First-principles data

clean Pt(111) surface, reaction MoCl5 → MoCl4* + Cl* at a full inhibitor layer of (dimethylamino)trimethylsilane (bound by SiMe3(NMe2) → SiC5H14N* + ½ H2; 1.8 per nm²), supercell area 1.67 nm², p_gas = 10 Pa / transition-state theory on rev-vdW-DF2//r2SCAN+rVV10 (remark: not checked against measurements; an unconfirmed saddle; its electronic state is in doubt; the inhibitors move aside, over an unknown barrier; the product can fall back, so it assumes a further step that takes 1 s; with estimated vibrations) / lg(r_net / s⁻¹) per site, competing pathways excluded, T = 250 °C: 0.6 / lg(r_net / s⁻¹) per site, competing pathways excluded, T = 400 °C: -2.5 / lg(r_net / s⁻¹) per site, competing pathways excluded, T = 550 °C: -4.5
clean Cu(111) surface, reaction [C4H9S]* + TaCl5 → Cl* + [C4H9S]TaCl4 at a full inhibitor layer of butanethiol (bound by BuSH → C4H9S* + ½ H2; 6.1 per nm²), supercell area 1.48 nm², p_gas = 10 Pa / transition-state theory on r2SCAN+rVV10 (remark: not checked against measurements; from a constrained structure, not a true saddle; the final products' energy is unknown; the top may be a constrained point on the way into the layer; with estimated vibrations) / lg(r_net / s⁻¹) per site, competing pathways excluded, T = 250 °C: -38.7 / lg(r_net / s⁻¹) per site, competing pathways excluded, T = 400 °C: -30.1 / lg(r_net / s⁻¹) per site, competing pathways excluded, T = 550 °C: -24.6
clean TiN(100) surface, reaction WCl5 → WCl4* + Cl* at a full inhibitor layer of acetic acid (bound by AcOH → C2H3O2* + ½ H2; 5.6 per nm²), supercell area 1.78 nm², p_gas = 10 Pa / transition-state theory on r2SCAN+rVV10 (remark: not checked against measurements; a higher saddle may lie on the way; a product has no bond to the surface, and might desorb; each molecule is taken to wait as the bound ion; the adsorbed precursor is ionized, so this holds only at about one per cell; the product can fall back, so it assumes a further step that takes 1 s; with estimated vibrations) / lg(r_net / s⁻¹) per site, competing pathways excluded, T = 250 °C: -26.7 / lg(r_net / s⁻¹) per site, competing pathways excluded, T = 400 °C: -24.0 / lg(r_net / s⁻¹) per site, competing pathways excluded, T = 550 °C: -22.3
clean W(110) surface, reaction Al(iBu)3 → C12H26Al* + H* (by C-H scission; Al(iBu)3 = triisobutylaluminium), supercell area 1.48 nm², p_gas = 10 Pa / transition-state theory on r2SCAN+rVV10 (remark: this method missed its lab check on sticking probabilities; with estimated vibrations) / lg(r_net / s⁻¹) per site, competing pathways excluded, T = 150 °C: 4.3 / lg(r_net / s⁻¹) per site, competing pathways excluded, T = 250 °C: 4.2 / lg(r_net / s⁻¹) per site, competing pathways excluded, T = 350 °C: 4.2 / lg(r_net / s⁻¹) per site, competing pathways excluded, T = 450 °C: 4.1
amorphous Ta2O5 with 4.7 OH per nm², reaction [C2H5O]* + MoCl5 → Cl* + [C2H5O]MoCl4 at a full inhibitor layer of ethanol (bound by EtOH + OH* → C2H5O* + H2O; 4.7 per nm²), 1.27 nm² cell, gas at 10 Pa / transition-state theory on HSE06-D3(BJ)//r2SCAN+rVV10 (remark: not checked against measurements; a higher saddle may lie on the way; from a constrained structure, not a true saddle; in the adsorbed product the ligand only bridges to the surface; one patch of a glass that a learned potential made; the products lie above the transition state; the slab has a lower form; the top may be a constrained point on the way into the layer; with estimated vibrations) / lg(r_net / s⁻¹) per site, competing pathways excluded, T = 250 °C: 3.4 / lg(r_net / s⁻¹) per site, competing pathways excluded, T = 400 °C: 2.5 / lg(r_net / s⁻¹) per site, competing pathways excluded, T = 550 °C: 2.0
amorphous HfO2 with 6.7 OH per nm², reaction [C4H9N]H* + HfCp(NMe2)3 → [C4H9N]Hf(C5H5)(NMe2)2* + HNMe2 (HfCp(NMe2)3 = (cyclopentadienyl)tris(dimethylamido)hafnium) at a full inhibitor layer of butylamine (bound by BuNH2 + OH* → C4H10N* + H2O; 4.2 per nm²), 1.19 nm² cell, gas at 10 Pa / transition-state theory on HSE06-D3(BJ)//r2SCAN+rVV10 (remark: not checked against measurements; a higher saddle may lie on the way; one patch of a glass that a learned potential made; with estimated vibrations) / lg(r_net / s⁻¹) per site, competing pathways excluded, T = 150 °C: -35.6 / lg(r_net / s⁻¹) per site, competing pathways excluded, T = 250 °C: -30.1 / lg(r_net / s⁻¹) per site, competing pathways excluded, T = 350 °C: -26.4
amorphous SiO₂ with 4.1 OH/nm², reaction [C2H3O2]* + HfCp2Cl2 → Cl* + [C2H3O2]Hf(C5H5)2Cl (HfCp2Cl2 = dichlorobis(cyclopentadienyl)hafnium) at a full inhibitor layer of acetic acid (bound by AcOH + OH* → C2H3O2* + H2O; 3.4 per nm²), supercell area 1.45 nm², p_gas = 10 Pa / transition-state theory on HSE06-D3(BJ)//r2SCAN+rVV10 (remark: not checked against measurements; a spectator ligand has slipped on or left its metal; from a constrained structure, not a true saddle; one patch of a glass that a learned potential made; the slab has a lower form; with estimated vibrations) / lg(r_net / s⁻¹) per site, competing pathways excluded, T = 150 °C: -19.6 / lg(r_net / s⁻¹) per site, competing pathways excluded, T = 250 °C: -16.5 / lg(r_net / s⁻¹) per site, competing pathways excluded, T = 350 °C: -14.4
Si(100)-2×1:H, with a single H on every dimer atom, reaction Si3H8 → SiH(SiH3)2* + H* (opening one of the surface's Si-Si bonds), supercell area 1.18 nm², p_gas = 10 Pa / transition-state theory on optB88-vdW//r2SCAN+rVV10 (remark: r2SCAN+rVV10 missed its lab check on sticking probabilities; with estimated vibrations) / lg(r_net / s⁻¹) per site, competing pathways excluded, T = 150 °C: -19.3 / lg(r_net / s⁻¹) per site, competing pathways excluded, T = 250 °C: -15.5 / lg(r_net / s⁻¹) per site, competing pathways excluded, T = 350 °C: -13.0 / lg(r_net / s⁻¹) per site, competing pathways excluded, T = 450 °C: -11.1
clean Mo(110) surface, reaction Mo(CO)6 → Mo(CO)5* + CO* at a full inhibitor layer of trimethoxy(propyl)silane (bound by Si(nPr)(OMe)3 → SiC5H13O2* + CH2O* + ½ H2; 2.0 per nm²), less one molecule per cell,, supercell area 1.54 nm², p_gas = 10 Pa / transition-state theory on rev-vdW-DF2//r2SCAN+rVV10 (remark: not checked against measurements; from a constrained structure, not a true saddle; the inhibitors move aside, over an unknown barrier; with estimated vibrations) / lg(r_net / s⁻¹) per site, competing pathways excluded, T = 150 °C: 4.1 / lg(r_net / s⁻¹) per site, competing pathways excluded, T = 250 °C: 3.9 / lg(r_net / s⁻¹) per site, competing pathways excluded, T = 350 °C: 3.7
amorphous Al₂O₃ with 7.2 OH/nm², reaction Mo(CO)6 → Mo(CO)5* + CO at a full inhibitor layer of isopropanol (bound by iPrOH + OH* → C3H7O* + H2O; 3.6 per nm²), supercell area 1.11 nm², p_gas = 10 Pa / transition-state theory on r2SCAN+rVV10 (remark: not checked against measurements; a surface atom is drawn up, over an unknown barrier; from a constrained structure, not a true saddle; one patch of a glass that a learned potential made; the final products' energy is unknown; the slab has a lower form; with estimated vibrations) / lg(r_net / s⁻¹) per site, competing pathways excluded, T = 150 °C: -48.1 / lg(r_net / s⁻¹) per site, competing pathways excluded, T = 250 °C: -39.0 / lg(r_net / s⁻¹) per site, competing pathways excluded, T = 350 °C: -32.7
amorphous InGaZnO4 with 6.9 OH per nm², reaction [C6H6N]* + HfCl4 → Cl* + [C6H6N]HfCl3 at a full inhibitor layer of aniline (bound by aniline + OH* → C6H6N* + H2O; 4.3 per nm²), 1.16 nm² cell, gas at 10 Pa / transition-state theory on optB88-vdW//r2SCAN+rVV10 (remark: not checked against measurements; one patch of a glass that a learned potential made; the slab has a lower form; with estimated vibrations) / lg(r_net / s⁻¹) per site, competing pathways excluded, T = 150 °C: -7.7 / lg(r_net / s⁻¹) per site, competing pathways excluded, T = 250 °C: -6.4 / lg(r_net / s⁻¹) per site, competing pathways excluded, T = 350 °C: -5.6
disordered RuO₂ layer on Ru(0001), with 3.8 OH per nm² (a model of ruthenium's native oxide), reaction Ru(tmm)(CO)3 → Ru(tmm)(CO)2* + CO (Ru(tmm)(CO)3 = tricarbonyl(trimethylenemethane)ruthenium) at a full inhibitor layer of bis(dimethylamino)dimethylsilane (bound by SiMe2(NMe2)2 + H* → SiC4H12N* + C2H7N; 1.9 per nm²), supercell area 1.57 nm², p_gas = 10 Pa / transition-state theory on optB88-vdW//r2SCAN+rVV10 (remark: not checked against measurements; a spectator ligand has slipped on or left its metal; from a constrained structure, not a true saddle; its electronic state is in doubt; one patch of a glass that a learned potential made; the constraint may raise the top; the true top may be higher; with estimated vibrations) / lg(r_net / s⁻¹) per site, competing pathways excluded, T = 150 °C: -26.2 / lg(r_net / s⁻¹) per site, competing pathways excluded, T = 250 °C: -21.4 / lg(r_net / s⁻¹) per site, competing pathways excluded, T = 350 °C: -18.1
Cu2O(100) with 5.6 bridging OH per nm² (a model of copper's native oxide), reaction Ru(tmm)(CO)3 → Ru(tmm)(CO)2* + CO (Ru(tmm)(CO)3 = tricarbonyl(trimethylenemethane)ruthenium) at a full inhibitor layer of butanethiol (bound by BuSH + OH* → C4H9S* + H2O; 5.6 per nm²), less one molecule per cell,, 1.43 nm² cell, gas at 10 Pa / transition-state theory on optB88-vdW//r2SCAN+rVV10 (remark: not checked against measurements; from a constrained structure, not a true saddle; the final products' energy is unknown; with estimated vibrations) / lg(r_net / s⁻¹) per site, competing pathways excluded, T = 150 °C: -41.5 / lg(r_net / s⁻¹) per site, competing pathways excluded, T = 250 °C: -33.8 / lg(r_net / s⁻¹) per site, competing pathways excluded, T = 350 °C: -28.5
amorphous TiO₂ with 4.1 OH/nm², reaction [C2H3O2]* + MoCl5 → Cl* + [C2H3O2]MoCl4* at a full inhibitor layer of acetic acid (bound by AcOH + OH* → C2H3O2* + H2O; 4.1 per nm²), less one molecule per cell,, supercell area 1.46 nm², p_gas = 10 Pa / transition-state theory on optB88-vdW//r2SCAN+rVV10 (remark: not checked against measurements; an unconfirmed saddle; one patch of a glass that a learned potential made; other bonds change too; the product can fall back, so it assumes a further step that takes 1 s; with estimated vibrations) / lg(r_net / s⁻¹) per site, competing pathways excluded, T = 250 °C: -6.9 / lg(r_net / s⁻¹) per site, competing pathways excluded, T = 400 °C: -8.5 / lg(r_net / s⁻¹) per site, competing pathways excluded, T = 550 °C: -9.5
clean Ru(0001) surface, reaction [CH3O3S]* + Ru(tmm)(CO)3 → [CH3O3S]Ru(tmm)(CO)2* + CO (Ru(tmm)(CO)3 = tricarbonyl(trimethylenemethane)ruthenium) at a full inhibitor layer of methanesulfonic acid (bound by MeSO3H → CH3SO3* + ½ H2; 5.7 per nm²), supercell area 1.57 nm², p_gas = 10 Pa / transition-state theory on r2SCAN+rVV10 (remark: not checked against measurements; a product has no bond to the surface, and might desorb; an unconfirmed saddle; with estimated vibrations) / lg(r_net / s⁻¹) per site, competing pathways excluded, T = 150 °C: -15.4 / lg(r_net / s⁻¹) per site, competing pathways excluded, T = 250 °C: -12.7 / lg(r_net / s⁻¹) per site, competing pathways excluded, T = 350 °C: -10.8
β-Si₃N₄(0001) surface with OH and NH densities of 6.0 and 6.0 nm⁻², respectively, reaction O-H* + Hf(MeCp)2Me2 → O-Hf(MeCp)Me2* + MeCpH (Hf(MeCp)2Me2 = dimethylbis(methylcyclopentadienyl)hafnium), supercell area 1.50 nm², p_gas = 10 Pa / transition-state theory on ωB97M-V//r2SCAN+rVV10 (remark: r2SCAN+rVV10 missed its lab check on sticking probabilities; a lower path may exist; the slab has a lower form; with estimated vibrations) / lg(r_net / s⁻¹) per site, competing pathways excluded, T = 150 °C: -13.6 / lg(r_net / s⁻¹) per site, competing pathways excluded, T = 250 °C: -11.4 / lg(r_net / s⁻¹) per site, competing pathways excluded, T = 350 °C: -9.8 / lg(r_net / s⁻¹) per site, competing pathways excluded, T = 450 °C: -8.7